Within GGA-PBEsol, InZnNiTi in #216 is found to have a lowest q = 0 optical phonon frequency ν_opt (minus sign if imaginary) of 126.5 cm⁻¹. FeNb5 in #123 was studied in r²SCAN, where its lowest q = 0 optical phonon frequency ν_opt (minus sign if imaginary) equals 67.41 cm⁻¹. Pt4Si in I4/m was studied in GGA-PBEsol, where its lowest q = 0 optical phonon frequency ν_opt (minus sign if imaginary) equals -142.2 cm⁻¹. Within r²SCAN, ZnMoNbTi in #99 (-1% axial strain in the [001] direction) is found to have a lowest q = 0 optical phonon frequency ν_opt (minus sign if imaginary) of 140.7 cm⁻¹.